Calculations on 2H-YCuO2 [P63/mmc] with DFT-PBEsol yield a G_H of 34.97 GPa, an isotropic Young's modulus in the Voigt–Reuss–Hill (VRH) scheme of 96.11 GPa, a single-crystal elastic constant C11 of 188.9 GPa, a single-crystal elastic constant C12 of 68.45 GPa and a single-crystal elastic constant C13 of 94.76 GPa.
Calculations on rhombohedral Sc₄C₃ [R3̄m, rhombohedral] with DFT-PBEsol yield a G_H of 41.42 GPa, an isotropic Young's modulus in the Voigt–Reuss–Hill (VRH) scheme of 111.7 GPa, a single-crystal elastic constant C11 of 174.4 GPa, a single-crystal elastic constant C12 of 106.1 GPa and a single-crystal elastic constant C13 of 89.65 GPa.
With DFT-PBEsol, we obtain for cubic RbBr [Fm3̄m, cubic] (keeping the RbI lattice) a G_H of 4.18 GPa, an isotropic Young's modulus in the Voigt–Reuss–Hill (VRH) scheme of 9.53 GPa, a single-crystal elastic constant C11 of 9.02 GPa, a single-crystal elastic constant C12 of 2.10 GPa and a single-crystal elastic constant C44 of 4.75 GPa. Measurements on unstrained RbBr (NaCl structure, Fm-3m) find a shear modulus of 6.46 GPa (polycrystal, 298 K, Voigt-Reuss-Hill average of single-crystal constants, from single-crystal elastic constants) and a Young's modulus of 16.71 GPa (polycrystal, 298 K, Voigt-Reuss-Hill average of single-crystal constants, from single-crystal elastic constants).
With DFT (LDA), we obtain for B1 BaSe a G_H of 24.18 GPa, an isotropic Young's modulus in the Voigt–Reuss–Hill (VRH) scheme of 61.36 GPa, a single-crystal elastic constant C11 of 104.4 GPa, a single-crystal elastic constant C12 of 14.23 GPa, a single-crystal elastic constant C44 of 15.50 GPa and a highest Γ-point phonon frequency of the simulation cell of 123.7 1/cm.